DFT results

When Hf2CuBi3 in P-4m2 is calculated with r²SCAN, the calculated band gap with spin-orbit coupling is 0.00 eV.
When monoclinic Cu2SbF8 in C2/m is calculated with r2SCAN+U, the calculated band gap with spin-orbit coupling is 0.00 eV.
We ran HSE06 on tetragonal IrRuNaP2 in I-4m2 and found that its calculated band gap with spin-orbit coupling is 0.00 eV.
When NaZn4Sb3 in P63/mmc is calculated with r²SCAN, the calculated band gap with spin-orbit coupling is 0.00 eV.
We ran r²SCAN on monoclinic In2Au3Pt in C2/m and found that its calculated band gap with spin-orbit coupling is 0.00 eV.
We ran r²SCAN on orthorhombic Rh6TaSc5 in Cmmm and found that its calculated band gap with spin-orbit coupling is 0.00 eV.
We ran r²SCAN on tetragonal SnRh5Y2B2 in P4/mbm and found that its calculated band gap with spin-orbit coupling is 0.00 eV.
We ran r²SCAN on monoclinic Zn3Ir2Sr2 in C2/m and found that its calculated band gap with spin-orbit coupling is 0.00 eV.
When Ta8B11 in Imm2 is calculated with r²SCAN, the calculated band gap with spin-orbit coupling is 0.00 eV.
We ran r²SCAN on Y2AlSn2 in P4/mbm and found that its calculated band gap with spin-orbit coupling is 0.00 eV.
When Pt2Ag3Au in P-3m1 is calculated with r²SCAN, the calculated band gap with spin-orbit coupling is 0.00 eV.
When orthorhombic Pt4HfSc3 in Pmmm is calculated with r²SCAN, the calculated band gap with spin-orbit coupling is 0.00 eV.